Computed values

Calculations on cubic MnZrF₆ with r2SCAN+U fit to orders yield a magnon bandwidth by the fit to orders of 0.000 meV, a Curie-Weiss temperature by the fit to orders of -5 K and a mean-field Néel temperature by the fit to orders of 3 K.

With r2SCAN+U fit to orders, we obtain for RbAgNi₂F₆ [R32] a magnon bandwidth by the fit to orders of 59 meV, a Curie-Weiss temperature by the fit to orders of -244 K, a magnon speed by the fit to orders of 20.7 km/s and a mean-field Néel temperature by the fit to orders of 229 K.

With r2SCAN fit to orders, we obtain for NiP₃O₉ [P1] a magnon bandwidth by the fit to orders of 14 meV, a Curie-Weiss temperature by the fit to orders of 13 K and a spin-wave stiffness by the fit to orders of 23 meV Å².

Calculations on KNiFeF₆ [Pmmm] with r2SCAN+U fit to orders yield a magnon bandwidth by the fit to orders of 86 meV, a Curie-Weiss temperature by the fit to orders of -381 K, a magnon speed by the fit to orders of 18.7 km/s and a mean-field Néel temperature by the fit to orders of 405 K.